{"formula": "Rh", "sg": "Fm-3m", "case": "dissolved Sb", "xc": "r2SCAN meta-GGA", "remark": "this method missed its lab check on differences between solutes", "Q_vac (equilibrium, from the most stable site) [eV]": 3.38}
{"formula": "HF₂⁻-induced Ge–Ge cleavage of Ge(OH)₂F-GeH₃ in water (cluster model for Ge)", "case": "3 additional explicit waters, etchant concentration 1 mol/L, associative mechanism, alternative to the lowest-energy path located", "xc": "ωB97M-V/C-PCM//B3LYP-D4", "remark": "this method missed its lab check; the vibrations don't confirm a saddle; ωB97M-V's barriers for Ge and SiGe are far above those from measured etch rates", "Gibbs free energy barrier at 25 °C (largest rise from the reactants or any preceding minimum) [kJ mol⁻¹]": 132.8}
{"formula": "uncoated rutile-phase TiO₂(110)", "case": "ordered monolayer of the thiol C6HF5S (R-SH → RS* + H*, R = pentafluorophenyl, H* on a surface anion), 2.09 molecules/nm², 2 per cell", "xc": "r²SCAN+rVV10 on rev-vdW-DF2 geometries", "remark": "not checked against measurements; sensitive to the slab's thickness", "monolayer formation energy per molecule from the uncoated substrate and the vapor (negative values favorable) [eV]": -1.57}
{"formula": "reaction NiCl₂* + H* → NiCl* + HCl* on Al-terminated Ni₂Al₃(101̄1)", "xc": "r²SCAN+rVV10//rev-vdW-DF2", "remark": "the same calculation in rev-vdW-DF2 missed its lab check; the saddle is only one stage's, and another may be higher; DFT didn't follow the whole path", "ΔE‡ from the separately adsorbed reactants [eV]": 2.30}
{"formula": "N monomer on Zn(0001)", "xc": "DFT (PBEsol)", "remark": "the same calculation in r2SCAN+rVV10 missed its lab check on barriers", "adatom migration barrier for hopping in the most favorable direction [eV]": 0.545}
{"formula": "gaseous TeBr", "case": "name: tellurium monobromide", "xc": "G0W0@ωB97X-D3(BJ)//ωB97X-D3(BJ)", "remark": "not checked against measurements", "vertical ionization energy from occupied level 1 (counted from the HOMO, degenerate levels as one) [eV]": 8.4, "vertical ionization energy from occupied level 2 (counted from the HOMO, degenerate levels as one) [eV]": 8.7, "vertical ionization energy from occupied level 3 (counted from the HOMO, degenerate levels as one) [eV]": 9.5, "vertical ionization energy from occupied level 4 (counted from the HOMO, degenerate levels as one) [eV]": 11.3, "vertical ionization energy from occupied level 5 (counted from the HOMO, degenerate levels as one) [eV]": 11.6, "vertical ionization energy from occupied level 6 (counted from the HOMO, degenerate levels as one) [eV]": 12.0}
{"formula": "cubic diamond (carbon)", "case": "zirconium at a substitutional site, +1 charge state, S = 1/2, symmetry close to Cs", "xc": "PBEsol on HSE06 geometries", "total net spin on carbon atoms [electrons]": 0.84, "total net spin on zirconium atoms [electrons]": 0.16}
{"formula": "alpha-quartz germania", "sg": "P3₁21, trigonal", "case": "oxygen-site nitrogen paired with hydrogen at an interstitial site, charge +1, spin 1/2, about C1 symmetry, nucleus: Ge with 3 O at 1.71 to 1.73 Å and 1 N at 1.91 Å, 1.91 Å from the atom with the most spin, mean of 2 alike", "xc": "HSE06 hybrid DFT", "remark": "the isotropic part lacks core polarization", "⁷³Ge Fermi contact hyperfine interaction [MHz]": 13.0, "uniaxial part (A∥ − A_iso)/2 of the Ge-73 hyperfine tensor [MHz]": 0.61}
{"formula": "a-InGaZnO₄ (cooling rate 270 K/ps)", "case": "O atom (neighbours Ga at 1.79 Å (which has 4 O), Zn at 2.01 Å (5 O), In at 2.06 Å (6 O)), quenched structure 8, no defects, broadening of 1 eV, energy axis shifted so the ZnO peak matches experiment", "xc": "r²SCAN with a full core hole", "remark": "not checked against measurements; a learned potential made the glass", "σ_peak (O K-edge absorption, 1st of 3 peaks) [Mb]": 0.97, "O K-edge XANES peak height (absolute cross section, 2nd of 3 peaks) [Mb]": 0.60, "O K-edge XANES peak cross-section (peak 3 of 3) [Mb]": 0.57}
{"formula": "In at the Σ7 symmetric tilt GB with (321) boundary plane and [1̄11] rotation axis in fcc Cu", "case": "on the Cu site under the strongest compression, 1 solute/0.96 nm²", "xc": "r2SCAN meta-GGA", "remark": "this method missed its lab check", "E_seg vs. substitutional solute in bulk Cu (E_seg < 0: segregation favored) [eV]": 0.03}
{"formula": "baddeleyite (zirconium dioxide)", "case": "oxygen-site chlorine paired with oxygen-site fluorine, charge +1, spin 1/2, on the O site with 3 Zr at a mean 2.09 Å and the O site with 3 Zr at a mean 2.09 Å, about C1 symmetry, nucleus: Zr with 5 O at 2.11 to 2.21 Å, 1 F at 2.30 Å and 1 Cl at 2.45 Å, with the most spin", "xc": "r²SCAN on HSE06 geometries", "remark": "hardly checked against measurements for such a metal; the orbital term is left out, and may be large; the isotropic part lacks core polarization; in a test radical the isotropic part was over 25% off the all-electron value", "⁹¹Zr anisotropic hyperfine coupling constant b (A∥ = a + 2b) [MHz]": 10.6}
{"formula": "o-hafnia", "sg": "Pca2₁, orthorhombic", "case": "hafnium-site indium, N↑ − N↓ equivalent to 0 μB at q = -1 and 1 μB at q = -2", "xc": "DD-r²SCAN", "remark": "one charge is never the lowest (negative U); such values missed their lab check", "vertical excitation energy from the defect level to the CBM, initial charge state -2 [eV]": 1.66, "vertical optical emission energy, defect to valence band, charge -2 before capture [eV]": 5.22}
{"formula": "regular O atom near the interface of SiO2 on Si0.5Ge0.5(001) strained to Si", "case": "0.3 Å into the Si0.5Ge0.5 from interface 1, total charge +1, reaction: H in a bond of the channel → H on the interface's O", "xc": "HSE06 + transition-state theory with a kT/h prefactor", "remark": "one path at one site in one model; more than one step, with one saddle converged; not checked against measurements", "base-10 logarithm of the zero-point-corrected forward rate in s⁻¹ at 125 °C": -6.7, "base-10 logarithm of the zero-point-corrected forward rate in s⁻¹ at 400 °C": 1.5, "log10 of the reverse-reaction rate per second with zero-point vibrational energy correction, 125 °C": -3.4, "log10 of the reverse-reaction rate per second with zero-point vibrational energy correction, 400 °C": 3.5}
{"formula": "isolated V adatom on single-layer WSe₂", "xc": "rev-vdW-DF2", "remark": "the same calculation in r2SCAN+rVV10 missed its lab check on metal adatoms", "adsorption energy referenced to the isolated gas-phase atom (negative if bound) [eV]": -1.772}
{"formula": "wurtzite gallium(III) nitride", "case": "gallium-site iron paired with nitrogen-site phosphorus, Cs geometry, charge q = -1", "xc": "r2SCAN meta-GGA", "interatomic distance d_P–Ga from the defect P, averaged over 3 adjacent Ga atoms [Å]": 2.197, "total magnetic moment (spin contribution) [μB]": 4}
{"formula": "F-covered Si(110) with one adatom bound to each topmost Si", "case": "etch step (*Si)(*SiF)2SiF + H(g) → Si-H-Si, with the radical bridging the two atoms whose bond has parted (H• breaking the Si-Si chain bond), 1.25 nm² supercell", "xc": "r²SCAN+rVV10", "remark": "its k-points omit Γ, so the gap may be too wide", "vacuum-aligned HOMO level of the starting slab [eV]": -7.02, "LUMO level of the slab before the etch step (E_vac = 0) [eV]": -5.02, "vacuum-aligned highest occupied level of the product slab, free of gaseous products [eV]": -5.21, "E_LUMO − E_vac of the slab (after the step, any gaseous product desorbed) [eV]": -4.98}
{"formula": "rock-salt MgO:Zr with 1 Zr_Mg and 1 Mg vacancy in 16 formula units", "case": "stress-free I4/mmm structure, most stable ordering found, pseudocubic frame with a ≤ b ≤ c", "xc": "PBEsol on r²SCAN+rVV10 geometries", "remark": "this method missed its lab check", "electronic contribution to the permittivity along a": 3.34, "ε_∞ (E ∥ b)": 3.34, "c-axis electronic dielectric constant": 3.33}
{"formula": "amorphous In-Ga-Zn oxide (In:Ga:Zn = 1:3:6)", "case": "Zn atom (bonded to 4 O; 2.86 Å from the defect) at an O vacancy (charge +2; the missing O was bonded to 1 In and 3 Zn; nearest metals Zn at 2.0 Å, Zn at 2.0 Å, In at 2.4 Å, Zn at 2.5 Å and Zn at 2.9 Å)", "xc": "r2SCAN meta-GGA", "remark": "not checked against measurements; a learned potential made the glass; without the cell's charged background, about 0.2 eV higher per unit of positive charge; with the core hole its sign may differ", "initial-state ΔBE(Zn 1s) vs. the Zn mean in the defect-free film [eV]": 0.22, "initial-state Zn 1s core-level binding energy shift relative to the same atom in the defect-free structure [eV]": -0.02}
{"formula": "HF(aq) cleavage of Si-O in Si(CF₃)(OH)₂-OSiH₃, a model cluster for a low-k film or a monolayer of silane", "case": "microsolvated by 3 extra waters, 1 mol/L etchant, associative route", "xc": "r²SCAN-D4/SMD//B3LYP-D4", "remark": "this method missed its lab check; in ωB97M-V/SMD it lies below a neighboring minimum, so is no barrier from that side", "Gibbs free energy of the second transition state (H transfer) relative to the separated reactants at 25 °C [kJ mol⁻¹]": 19.8, "G_rel of the 3rd TS (Si-O bond-breaking step, T = 25 °C, zero at isolated reactants) [kJ mol⁻¹]": 24.5}
{"formula": "otherwise bare Ge(001)-(2×1)", "case": "reaction C3H7* → H* + C3H6(g) (β-hydride elimination; the group's β H atom goes to a surface Ge atom that is two bonds from its site) at the two atoms of one dimer (Ge-C3H7 and Ge-H), surface cell area 2.56 nm²", "xc": "transition-state theory on r²SCAN+rVV10", "remark": "not checked against measurements; the products lie above the transition state", "log10 of the rate coefficient for crossing the barrier, in s⁻¹, at 300 °C": 0.2, "log10 of the rate coefficient for crossing the barrier, in s⁻¹, at 400 °C": 2.1, "log10 of the rate coefficient for crossing the barrier, in s⁻¹, at 500 °C": 3.5}
{"formula": "the reaction Al(C2H5)2* + NiCl2* → Al(C2H5)2Cl* + NiCl* on Al-terminated NiAl(100)", "xc": "harmonic transition-state theory on rev-vdW-DF2", "remark": "this method missed its lab check on barriers", "log10 of the forward reaction rate per site in s⁻¹ at unit coverages and 200 °C": 6.2, "log10 of the forward reaction rate per site in s⁻¹ at unit coverages and 300 °C": 7.3, "log10 of the forward reaction rate per site in s⁻¹ at unit coverages and 400 °C": 8.0, "log₁₀(k_−1/s⁻¹), reverse step, per site with θ = 1 for each reacting adsorbate, T = 300 °C": 8.4}
{"formula": "hafnon (hafnium orthosilicate)", "case": "silicon-site phosphorus, net charge -1 e", "xc": "r2SCAN meta-GGA", "average Bader charge of 2 O atoms 3.2 Å from the defect center [e]": -1.46, "atoms-in-molecules (AIM) charge of one hafnium atom 3.4 Å from the defect's center [e]": 2.71, "atoms-in-molecules (AIM) charge of one oxygen atom 3.4 Å from the defect's center [e]": -1.48, "average Bader charge of 3 O atoms 3.5 Å from the defect center [e]": -1.48, "atoms-in-molecules (AIM) charge of one hafnium atom 4.1 Å from the defect's center [e]": 2.68, "atoms-in-molecules (AIM) charge of one oxygen atom 4.5 Å from the defect's center [e]": -1.45}
{"formula": "O on C's site near the interface of nitrided SiO2 on the polar faces of 4H-SiC", "case": "Si-face 4H-SiC(0001)/nitrided SiO₂ interface 1, 0.9 Å on the 4H-SiC side", "xc": "TASK", "remark": "one site in one model; the same calculation in HSE06 missed its lab check", "thermodynamic transition level ε(+2/+1) relative to the 4H-SiC valence band maximum [eV]": 1.65, "thermodynamic transition level ε(+1/0) relative to the 4H-SiC valence band maximum [eV]": 1.82}
{"formula": "amorphous phase of In-Ga-Zn-O with 1:2:1 cation stoichiometry", "case": "Ga atom (neighbours O at 1.83, 1.86 and 1.92 Å; H at 1.54 Å; nearest metal In at 3.09 Å; 1.54 Å from the defect) at an O vacancy holding two H (charge 0; as two H on metals; the missing O was bonded to 2 Ga and 1 Zn; nearest metals Ga at 1.7 Å, Zn at 2.6 Å, Ga at 2.6 Å, Ga at 3.1 Å and Ga at 3.1 Å)", "xc": "r²SCAN ΔSCF", "remark": "not checked against measurements; a learned potential made the glass; includes a lasting rearrangement of the glass", "Ga 2p core-level shift (CLS) from the mean Ga binding energy in the pristine film [eV]": 0.19}
{"formula": "4H-silicon carbide", "case": "silicon-site germanium paired with a carbon monovacancy, 4H polytype, charge -2, on the C site with 4 Si at 1.89 Å and the Si site with 4 C at 1.89 to 1.90 Å, atom: Ge with 3 C at 2.00 to 2.04 Å and 1 Si at 2.55 Å, part of the defect", "xc": "PBEsol ΔSCF on r²SCAN geometries", "remark": "such values missed their lab check", "Ge 2p core-level shift with respect to Ge_Si in the 0 charge state [eV]": -1.68}
{"formula": "β-gallium(III) oxide", "case": "gallium-site magnesium paired with gallium-site tin, charge +1, spin 1/2, on the Ga site with 6 O at a mean 2.00 Å and the Ga site with 6 O at a mean 2.00 Å, about C1 symmetry, nucleus: O with 3 Ga at 1.85 to 1.93 Å, 2.76 Å from the atom with the most spin", "xc": "DD-PBE0 on HSE06 geometries", "¹⁷O isotropic hyperfine coupling constant [MHz]": -5.31, "electron–nuclear dipolar coupling constant T for ¹⁷O (A∥ = A_iso + 2T) [MHz]": -5.72, "¹⁷O nuclear quadrupole coupling e²Qq/h [MHz]": 6.66, "spin density integrated over the atom's Voronoi cell [electrons]": 0.029}
{"formula": "Si-O bond-breaking reaction of water with the borosilicate glass model Si(OH)₃-OB(OH)₂ in aqueous solution (aided by NH₃)", "case": "microsolvated by 3 extra waters, 1 mol/L etchant, associative route", "xc": "ωB97M-V/SMD//B3LYP-D4", "remark": "this method missed its lab check", "Gibbs free energy barrier at 25 °C (largest rise from the reactants or any preceding minimum) [kJ mol⁻¹]": 53.5, "log10 of the Eyring rate constant per bond (s⁻¹) at 25 °C and 1 M etchant": 3.4, "log10 of the bimolecular Eyring rate constant per bond (L mol⁻¹ s⁻¹, 25 °C, dilute limit)": 3.4}
{"formula": "Cu monomer on Au(100)", "xc": "transition-state theory on RPBE with r²SCAN+rVV10's prefactor", "remark": "the same calculation in r2SCAN+rVV10 missed its lab check on barriers", "per-path rate constant for hopping in the lowest-barrier direction at 25 °C [s⁻¹]": 2.8, "per-path rate constant for hopping in the lowest-barrier direction at 100 °C [s⁻¹]": 780, "per-path rate constant for hopping in the lowest-barrier direction at 250 °C [s⁻¹]": 480000, "per-path rate constant for hopping in the lowest-barrier direction at 400 °C [s⁻¹]": 1.7e+07}
{"formula": "Al1 Os1", "sg": "Pm3̄m, cubic", "case": "lanthanum diffusion via vacancies, La substituting for Os together with an Os vacancy as the initial state, whose lowest-energy solute-vacancy complex places La on an Al site", "xc": "PBEsol on r²SCAN geometries", "remark": "the same calculation in r2SCAN missed its lab check; an upper bound", "activation energy of diffusion at a fixed vacancy concentration [eV]": 2.65}
{"formula": "F_O defect in a-Ga-Zn-O (Ga/Zn = 1/1)", "case": "Fermi level at the CB minimum, reservoirs ½F₂ and ½O₂", "xc": "HISS", "remark": "a learned potential made the glass; not checked against measurements; some of its traps are shallow in r2SCAN, and may ionise in a larger cell", "std. dev. of formation energy over sites, q = -1 [eV]": 0.42}
{"formula": "one-layer AlInSeTe₂ sheet isostructural with α-In₂Se₃, atomic layers Te-Al-Se-In-Te counted from the bottom", "case": "polar initial geometry, 4-coordinated metal lower and 6-coordinated metal upper, then relaxed", "xc": "DFT (PBEsol)", "remark": "not checked against measurements", "lattice const. [Å]": 4.149, "thickness t between the top and bottom planes of atoms [Å]": 6.69, "z of the middle anion minus the mean metal z [Å]": 0.342, "out-of-plane 2D polarisation (positive upwards) [pC/m]": -9.37, "electrostatic potential difference (top vacuum minus bottom vacuum) [V]": -1.058}
{"formula": "gas-phase abstraction Ti(N(CH3)2)2Cl2 + CH3 → Ti(N(CH3)2)2Cl + CH3Cl", "xc": "PBE0-D3(BJ)//ωB97X-D3(BJ)", "remark": "the same calculation in ωB97M-V missed its lab check on transition metals' reaction enthalpies", "ΔH_rxn at 298 K [kJ mol⁻¹]": 80.5}